First-principles data

* PtGe2Te2S2 in C2/m: r²SCAN+rVV10 1L electron affinity 4.90 eV, monolayer thickness t (top to bottom atomic plane) 5.97 Å, layer-to-layer distance in the crystal 7.76 Å, shortest interatomic distance between layers 3.55 Å
* (100) Ta4SiC2 surface in Cmcm, Ta4SiC2 termination above Ta4SiC2: r²SCAN mean in-plane tensile surface stress 2.5 N/m
* (11-20) Sc6WO12 surface in R-3, Sc termination above O, O, Sc and O, from the bulk band edges: r²SCAN E_vac − E_VBM 5.30 eV
* Ti in P6/mmm, dilute Cu solute: r²SCAN (remark: it replaces Ti) solution enthalpy referenced to the pure solute element 0.47 eV, solution energy referenced to the solute chemical potential at saturation 0.81 eV, volume change -5.1 Å³ per solute atom